Simulation summary

When CH2CHCHCH/Ir(100) is calculated with optB88-vdW//rev-vdW-DF2 (remark: the same calculation in rev-vdW-DF2 missed its lab check), the formation energy with CH4(g) and H2(g) as reference states is 2.16 eV. When O interstitial in 2:1:2 (In:Ga:Zn) amorphous In-Ga-Zn oxide (mean over sites, EF = Ec, versus ½O2) is calculated with r2SCAN meta-GGA (remark: a learned potential made the glass; not checked against measurements, and a related check on crystals missed), the energy required to form the defect in charge state -2 is -0.53 eV. When substitutional W on an Hf site near the amorphous HfO2/amorphous SiO2 interface (0.3 Å into the amorphous HfO2 from interface 2, at a site bonded to 7 O, Fermi level at the VBM of amorphous HfO2, against bcc W and hcp Hf) is calculated with r2SCAN meta-GGA (remark: one site in one model; not checked against measurements), the formation energy of the 0 charge state is 6.28 eV and the formation energy of the -1 charge state is 9.62 eV. When OOH adsorbed on Rh(111) precovered with 11.9 O per nm² (1.01 nm² cell) is calculated with rev-vdW-DF2 (remark: this method missed its lab check on clean surfaces; the layer rearranges into a higher form than its reference, and a lower one may exist; an adsorbed state may be short-lived), the formation energy with H2O(g) and H2(g) as reference states is 3.93 eV. We ran DD-PBE0 on interstitial Cl in amorphous InGaZnO4 (cooled at 3 K/ps) (at a site where it rests at charge -1 as a chloride ion, with Cl bonded to Ga at 2.43 Å, In at 2.60 Å, Zn at 2.71 Å, Fermi level at the conduction band minimum, against ½Cl2) (remark: a learned potential made the glass; not checked against measurements; one site in one model; includes a lasting rearrangement of the glass) and found that its energy required to form the defect in charge state -1 is -1.23 eV. We ran optB88-vdW//rev-vdW-DF2 on AlH2Cp adsorbed on Al/Cu-terminated θ-CuAl2(101) (remark: the same calculation in rev-vdW-DF2 missed its lab check) and found that its formation energy (against AlH2Cp(g)) is -1.54 eV and its energy of formation from Al(s), CH4(g) and H2(g) is 4.87 eV. We ran HISS on O_i point defect near the interface of a-Al2O3 on a-In3GaZn2O8 (2.2 Å into the amorphous Al2O3 from interface 1, bonded to 1 Al + 1 In + 1 O at charge +2, bonded to 2 Al + 1 In at charge -2, Fermi level at the VBM of amorphous In3GaZn2O8, against O2 molecules) (remark: one site in one model; not converged with the cell's size; not checked against measurements) and found that its formation energy of the -1 charge state is 3.72 eV. We ran HSE06 hybrid DFT on H interstitial close to the Si(001)/Al2O3 interface (0.8 Å into the Si from interface 1, the upper (001) face of Si against Al2O3, bonded to 1 O at charge +1, bonded to 1 Si at charge -1, Fermi level at the VBM of Si, against H2 molecules) (remark: one site in one model; not checked against measurements) and found that its formation energy of the 0 charge state is 1.43 eV.